Task: estimate the transition-state theory on optB88-vdW//r2SCAN+rVV10 (no better than guessing on published processes) result for the initial uptake of MoCl5 after the inhibitor aniline (100 Pa; a full layer wherever it stays) on bare NiSi(010), in the setting Pnma, whose b is the shortest axis versus amorphous SiO2 with 4.1 OH per nm² (under 10 Pa of precursor) (remark: r2SCAN+rVV10 missed its lab check on sticking probabilities; first steps on ideal surfaces, not a film's selectivity; one patch of a glass that a learned potential made; the limits are for a further step that takes 1 s or no time; the slab has a lower form; this approach missed its lab check on selectivity; uptake on NiSi(010) is rough; uptake on SiO2 may be too low).
Answer: lower limit of log10 of the uptake rate on NiSi(010) over that on SiO2 (400 °C) -1.4, lower limit of log10 of the uptake rate on NiSi(010) over that on SiO2 (550 °C) -3.7, upper limit of log10 of the uptake rate on NiSi(010) over that on SiO2 (400 °C) 0.4 and upper limit of log10 of the uptake rate on NiSi(010) over that on SiO2 (550 °C) 1.0